Simulation summary

According to r2SCAN, La7Pb3O2 [Cmmm] has an incompressibility of 62 GPa.
According to r2SCAN, Nb6Zn7 intermetallic [R-3m, #166] has a volume per atom of 15.4 A^3/atom.